Ga6N5P (R3) | DFT (PBEsol) | m_e*: 0.14 m_e
Ta2Al(101) surface (I4/mcm), 13.9 Å film | r2SCAN-L (remark: doubtful: it includes the strain energy of another functional's geometry) | specific surface energy: 2.46 J m⁻²
Pd9Cu2Bi (P4/mmm), Ni incorporated on the Pd sublattice (site 2 of 4), 1 in 18 | r2SCAN+rVV10 | mean density of states in a window of roughly ±0.4 eV centred on E_F: 0.715 states/eV per atom | spin polarisation in the vicinity of the Fermi level: -9.32 % | net μ_spin per cell: 2.466 μ_B | largest atomic spin magnetic moment: 1.174 μ_B
Co2AuSe4 (I41/amd), neutral vacant Au site, 28-atom cell | r2SCAN+rVV10 | mean density of states in a window of roughly ±0.4 eV centred on E_F: 0.467 states/eV per atom